| formula | system | method | remark | l = 0 component of the spin population in the atom's PAW augmentation sphere [electrons] | n_p↑ − n_p↓ within the atomic PAW sphere [electrons] | d contribution to the atomic spin moment inside the PAW sphere [electrons] |
|---|---|---|---|---|---|---|
| melt-quenched amorphous InGaZnO₄ (quench rate 270 K/ps) | Zn atom (neighbours O at 1.96, 2.03, 2.05 and 2.07 Å; H at 1.74 Å; nearest metal Zn at 2.74 Å; 1.74 Å from the defect) at interstitial H (charge 0; as H on metal; nearest metals Zn at 1.7 Å, In at 2.1 Å, Ga at 2.7 Å, Zn at 2.8 Å and Ga at 3.0 Å) | LAK on r2SCAN geometries | a learned potential made the glass; the structure isn't a minimum in HSE06; this form is never the stable one in HSE06 | -0.006 | 0.000 | 0.068 |